DFT results

With PBEsol+D3, we obtain for the (11-20) surface of alpha-LiAlO2 (space group R-3m) (12.7 Å film) an electron affinity of 2.28 eV.
Calculations on the (100) face of Pd1 Pt1 Si2 (space group Pmn2₁, orthorhombic) (d_slab = 5.3 Å) with LDA yield a density of states within about 0.2 eV of the Fermi level of 0.430 states/eV per atom.
With PBEsol, we obtain for a neutral Zr vacancy in ordered Hf₀.₅Zr₀.₅Se₂ (space group R3̄m, rhombohedral) (24-atom cell, μi = μi(pure element)) a formation energy of 2.64 eV.
Calculations on the (010) face of ordered Hf₀.₅Ti₀.₅Si (space group Pmc2₁, orthorhombic) (d_slab = 5.1 Å) with PBEsol yield a density of states within about 0.2 eV of the Fermi level of 1.064 states/eV per atom.
Calculations on Li1 Na1 Nb1 O6 Ta1 (space group R3, rhombohedral) with RPBE (remark: doubtful: the cells may differ in a second way, such as a distortion that only some of them made, so their differences needn't come from the stated change) yield an energy of mixing from NaLiNb2O6 and NaLiTa2O6 in the R3 structure of 5.309 meV/atom.
With SevenNet-l3i5 (machine-learned potential), we obtain for YAgF4 (space group R-3m) a bulk modulus of 67 GPa.
Calculations on Ga1 In2 N6 Sc3 (space group C2, monoclinic) with PBE yield an energy of mixing from ScInN2 and ScGaN2 in the C2 structure of 11.11 meV/atom.
With SevenNet-l3i5 (machine-learned potential), we obtain for Al1 Bi2 O6 Ru1 (space group R3̄, rhombohedral) a formation energy of -1.48 eV/atom.
Calculations on the (110) face of ordered Zn₀.₅Cd₀.₅Te (space group I4̄2d, tetragonal) (d_slab = 6.7 Å) with PBE0@PBE yield an electron affinity of 3.08 eV.
Calculations on the (110) face of rock-salt HfN (d_slab = 6.4 Å) with PBE yield a surface energy of 2.68 J/m2.
Calculations on the (112̄0) face of wurtzite InSb (d_slab = 9.2 Å) with HSE06 yield an electron affinity of 3.54 eV. Experimentally, InSb (zincblende, F-43m) has an electron affinity of 4.59 eV (298 K).
With PBEsol, we obtain for the (112̄0) face of As1 Ga1 In1 Sb1 (space group R3m, rhombohedral) (d_slab = 8.6 Å) an ionization energy of 4.76 eV.